With r²SCAN, we obtain for diffusion of interstitial Ar in trigonal Al3Ni2 (P-3m1) (at the highest saddle for diffusion in three dimensions, Ar next to 4 Al and 3 Ni, host Ni/Al displaced off the lattice sites) a d_min(Ar-Al) of 2.41 Å, a d_min(Ar-Ni) of 2.44 Å, a distance from Ar to the nearest ideal Al lattice site (vacant) of 1.01 Å and a separation between the argon atom and the closest vacant nickel lattice site of 1.8 Å.